DFT results

| formula | case | functional | remark | result |
|---|---|---|---|---|
| low-density non-crystalline InGaZnO4 (mass density 5.24 g/cm³) | O atom (of a hydroxyl; neighbours Zn at 2.03 Å (which has 4 O), Zn at 2.11 Å (4 O), Zn at 2.12 Å (4 O); H at 0.971 Å; 0.97 Å from the defect) at interstitial H (charge +1; as a hydroxyl; nearest metals Zn at 2.5 Å, Zn at 2.6 Å, Zn at 2.6 Å, In at 2.7 Å and In at 3.2 Å) | LAK on r2SCAN geometries | such values missed their lab check; a learned potential made the glass; includes a lasting rearrangement of the glass | ¹⁷O quadrupolar coupling constant C_Q -6.21 MHz; EFG tensor asymmetry 0.55 |
| gaseous CF3NO⁺ | doublet, cation of: trifluoronitrosomethane | ωB97X-D3(BJ) | - | ZPE 0.566 eV; min. harmonic vib. freq. 72 1/cm; largest harmonic wavenumber 2117 1/cm |
| bare (111)-oriented copper surface | C atom (bonded to 2 H and 2 C; one of 2 alike) of intact adsorbed BuSH, adsorbed at a surface density of 1.14 × 10¹⁴ per cm² | RPBE ΔSCF on r2SCAN+rVV10 geometries | its lab check passed, but had no case like this; the hole is probably overscreened in this small cell | Fermi-referenced C 1s XPS binding energy calibrated to a single measured peak 285.01 eV |
| the gas-phase dissociation AlCl(SMe) → AlCl + SMe | - | PBE0-D3(BJ)//ωB97X-D3(BJ) | not checked against measurements | energy required to break the bond at T = 0 K 1.89 eV |
| single Pt atom on freestanding 1T-HfS2 monolayer with two S vacancies at nearest sites on opposite faces | - | RPBE on r2SCAN+rVV10 geometries | not checked against measurements; leaving the opening costs more | ΔE‡ for passage through the sheet, relative to the landing site 1.60 eV |
| third intermediate in the aqueous cleavage of the Si-O bond of Si(OSiH3)2F-OSiH3 (a cluster model of SiO2) by water (helped by NH3) | 3 further explicit waters, etchant at 1 mol/L, associative path; at this point: adduct | B3LYP-D4/C-PCM | - | length of the Si–O bond to the leaving group 1.953 angstrom |
| Si–O bond cleavage in Si(OSiH3)F2-OSiH3 (SiO2 cluster model) by two HF molecules in aqueous solution | microsolvated by 3 additional H2O, c(preassociated etchant) = 1 mol/L, associative path | r2SCAN-D4/SMD//B3LYP-D4 | this method missed its lab check; the change with temperature is unreliable | log10 of the per-bond transition state theory rate in s⁻¹ at 80 °C with 1 M preformed etchant complex 4.1 |
| Si(CH3)3(OC(CH3)(CHC(CH3)(O))) adsorbed on Ni(111) | - | rev-vdW-DF2 | this method missed its lab check on binding energies | adsorption free energy in the harmonic approximation at 200 °C and 10 Pa -0.32 eV; adsorption free energy in the harmonic approximation at 300 °C and 10 Pa 0.03 eV; adsorption free energy in the harmonic approximation at 400 °C and 10 Pa 0.36 eV |
| clean GaN(0001)-2×2 with Ga adatoms | neutral Sn atom on Ga's site, 1.05 nm² cell | RPBE//r2SCAN+rVV10 | r2SCAN+rVV10 missed its lab check; includes a rearrangement of the surface; the polar slab has an unscreened field | segregation energy from the fifth atomic layer to an adatom's place (negative if favourable) -2.77 eV |
| gas-phase reaction Ga(NEtMe)3 + HF → GaF(NEtMe)2 + HNEtMe | - | transition-state theory on ωB97M-V//PBE0-D3(BJ) | not checked against measurements; the reactants first form a complex; the barrier from the reactants' complex may be much higher | log10 of the pseudo-first-order rate constant in s⁻¹ at 100 Pa of co-reactant and 300 °C 6.4; log10 of the pseudo-first-order rate constant in s⁻¹ at 100 Pa of co-reactant and 400 °C 5.7 |
| Ru (0001), bare | reaction [C5H6O2]H* + Ta(NMe2)5 → [C5H6O2]Ta(NMe2)4* + HNMe2 (Ta(NMe2)5 = pentakis(dimethylamido)tantalum) at a full inhibitor layer of acetylacetone (enol) (bound by Hacac → C5H7O2* + ½ H2; 2.5 per nm²), less one molecule per cell,, lateral cell area 1.57 nm², under 10 Pa of gas | transition-state theory on optB88-vdW//r2SCAN+rVV10 | not checked against measurements; with estimated vibrations | log10(net TOF / s⁻¹) at 150 °C, without competing reactions 2.3; log10(net TOF / s⁻¹) at 250 °C, without competing reactions 0.6; log10(net TOF / s⁻¹) at 350 °C, without competing reactions -0.6 |
| gaseous ScMe | name: methylscandium | r2SCAN-D4//ωB97X-D3(BJ) | - | electronic energy difference (triplet minus singlet) 0.08 eV |